DFT results

When H at an interstitial site (H_{i}) in trigonal Cs2LiRhI6 (P-3m1, No. 164) is calculated with r2SCAN+rVV10, against HSE06's band edges, the defect's donor level, below the conduction-band bottom is 1.05 eV, the defect's acceptor level, above the valence-band top is 0.95 eV and the defect's deepest level, from the nearer band edge is 0.95 eV.
When a Sc substitutional on Hf (ScHf) in rhombohedral PbHfO3 (R3c, No. 161) is calculated with r2SCAN, against HSE06's band edges, the defect's donor level, below the conduction-band bottom is 4.08 eV, the dopant's acceptor level above the valence-band top is 0.39 eV and the defect's deepest level, from the nearer band edge is 0.39 eV.
We ran r2SCAN, against HSE06's band edges on H at an interstitial site (H_{i}) in defect chalcopyrite CdAl2Te4 and found that its defect's donor level, below the conduction-band bottom is 1.23 eV, its interstitial hydrogen's acceptor level above the valence-band top is 1.29 eV and its defect's deepest level, from the nearer band edge is 1.23 eV.
We ran r2SCAN+rVV10, against HSE06's band edges on H at an interstitial site (H_{i}) in monoclinic Zn4SiTe6 (P21, No. 4) and found that its defect's donor level, below the conduction-band bottom is 1.10 eV, its defect's acceptor level, above the valence-band top is 0.66 eV and its defect's deepest level, from the nearer band edge is 0.66 eV.
When H at an interstitial site (H_{i}) in orthorhombic Ba2BiInSe5 (Cmc21, No. 36) is calculated with r2SCAN+rVV10, against HSE06's band edges, the defect's donor level, below the conduction-band bottom is 0.39 eV, the defect's acceptor level, above the valence-band top is 1.39 eV and the defect's deepest level, from the nearer band edge is 0.39 eV.
When interstitial H in WSeBr (F-43m) is calculated with r2SCAN+rVV10, against HSE06's band edges, the defect's donor level, below the conduction-band bottom is 1.13 eV, the defect's acceptor level, above the valence-band top is 0.84 eV and the defect's deepest level, from the nearer band edge is 0.84 eV.
We ran r2SCAN, against HSE06's band edges on O vacancy in CaGa2O4 (Cmcm) and found that its defect's donor level, below the conduction-band bottom is 0.72 eV, its defect's acceptor level, above the valence-band top is 4.36 eV and its defect's deepest level, from the nearer band edge is 0.72 eV.
When H at an interstitial site (H_{i}) in monoclinic CsCuAu2S2 (C2/m, No. 12) is calculated with r2SCAN+rVV10, against HSE06's band edges, the defect's donor level, below the conduction-band bottom is 1.48 eV, the defect's acceptor level, above the valence-band top is 1.33 eV and the defect's deepest level, from the nearer band edge is 0.74 eV.
When a P substitutional on S (PS) in orthorhombic Cs2Zn3S4 (Ibam, No. 72) is calculated with r2SCAN, against HSE06's band edges, the defect's donor level, below the conduction-band bottom is 2.80 eV, the dopant's acceptor level above the valence-band top is 1.52 eV and the defect's deepest level, from the nearer band edge is 1.52 eV.
We ran r2SCAN+rVV10, against HSE06's band edges on a P substitutional on S (PS) in monoclinic Ba2GeS4 (P21/m, No. 11) and found that its defect's donor level, below the conduction-band bottom is 2.03 eV, its dopant's acceptor level above the valence-band top is 1.46 eV and its defect's deepest level, from the nearer band edge is 1.46 eV.
We ran r2SCAN, against HSE06's band edges on a Sb substitutional on Te (SbTe) in cubic Rb2Ba2Te3 (I213, No. 199) and found that its defect's donor level, below the conduction-band bottom is 2.45 eV, its defect's acceptor level, above the valence-band top is 1.42 eV and its defect's deepest level, from the nearer band edge is 1.42 eV.
When a Se substitutional on Br (SeBr) in orthorhombic CuBeBr3 (Pmna, No. 53) is calculated with r2SCAN+rVV10, against HSE06's band edges, the defect's donor level, below the conduction-band bottom is 2.64 eV, the defect's acceptor level, above the valence-band top is 1.69 eV and the defect's deepest level, from the nearer band edge is 1.69 eV.
When H at an interstitial site (H_{i}) in triclinic Tl2SiSe3 (P-1, No. 2) is calculated with r2SCAN+rVV10, against HSE06's band edges, the defect's donor level, below the conduction-band bottom is 1.22 eV, the interstitial hydrogen's acceptor level above the valence-band top is 0.82 eV and the defect's deepest level, from the nearer band edge is 0.82 eV.
We ran r2SCAN, against HSE06's band edges on H at an interstitial site (H_{i}) in orthorhombic CdPbAs4P10 (Pnma, No. 62) and found that its defect's donor level, below the conduction-band bottom is 0.76 eV, its defect's acceptor level, above the valence-band top is 1.21 eV and its defect's deepest level, from the nearer band edge is 0.76 eV.
We ran r2SCAN+rVV10, against HSE06's band edges on H at an interstitial site (H_{i}) in rhombohedral KLaTe2 (R-3m, No. 166) and found that its defect's donor level, below the conduction-band bottom is 1.22 eV, its interstitial hydrogen's acceptor level above the valence-band top is 0.99 eV and its defect's deepest level, from the nearer band edge is 0.99 eV.
We ran r2SCAN+rVV10, against HSE06's band edges on a Sb substitutional on Te (SbTe) in monoclinic Na3AlTe3 (C2/c, No. 15) and found that its defect's donor level, below the conduction-band bottom is 2.15 eV, its dopant acceptor level above the valence-band top is 1.13 eV and its defect's deepest level, from the nearer band edge is 1.13 eV.
We ran r2SCAN, against HSE06's band edges on H at an interstitial site (H_{i}) in hexagonal K2NaSb (P63/mmc, No. 194) and found that its defect's donor level, below the conduction-band bottom is 0.45 eV, its interstitial hydrogen's acceptor level above the valence-band top is 0.50 eV and its defect's deepest level, from the nearer band edge is 0.45 eV.
We ran r2SCAN+rVV10, against HSE06's band edges on H at an interstitial site (H_{i}) in monoclinic Pb2PdBr6 (P21/c, No. 14) and found that its defect's donor level, below the conduction-band bottom is 0.71 eV, its interstitial hydrogen's acceptor level above the valence-band top is 1.69 eV and its defect's deepest level, from the nearer band edge is 0.71 eV.
When interstitial H in NaLaPo2 (R-3m) is calculated with r2SCAN+rVV10, against HSE06's band edges, the defect's donor level, below the conduction-band bottom is 1.17 eV, the interstitial hydrogen's acceptor level above the valence-band top is 0.55 eV and the defect's deepest level, from the nearer band edge is 0.55 eV.
When P on S's site in CuTaS3 (Pnma) is calculated with r2SCAN, against HSE06's band edges, the defect's donor level, below the conduction-band bottom is 1.15 eV, the dopant's acceptor level above the valence-band top is 0.15 eV and the defect's deepest level, from the nearer band edge is 0.15 eV.
When H at an interstitial site (H_{i}) in monoclinic Rb2Re3Se6 (C2/c, No. 15) is calculated with r2SCAN, against HSE06's band edges, the defect's donor level, below the conduction-band bottom is 1.07 eV, the defect's acceptor level, above the valence-band top is 0.83 eV and the defect's deepest level, from the nearer band edge is 0.83 eV.
We ran r2SCAN+rVV10, against HSE06's band edges on a N substitutional on O (NO) in tetragonal K2HgO2 (I4/mmm, No. 139) and found that its defect's donor level, below the conduction-band bottom is 2.78 eV, its dopant's acceptor level above the valence-band top is 2.63 eV and its defect's deepest level, from the nearer band edge is 0.74 eV.
When H at an interstitial site (H_{i}) in cubic SnS (P213, No. 198) is calculated with r2SCAN, against HSE06's band edges, the defect's donor level, below the conduction-band bottom is 0.98 eV, the interstitial hydrogen's acceptor level above the valence-band top is 1.25 eV and the defect's deepest level, from the nearer band edge is 0.98 eV.
We ran r2SCAN, against HSE06's band edges on interstitial H in NaLiO2 (P63/mmc) and found that its defect's donor level, below the conduction-band bottom is 3.56 eV, its interstitial hydrogen's acceptor level above the valence-band top is 1.25 eV and its defect's deepest level, from the nearer band edge is 1.25 eV.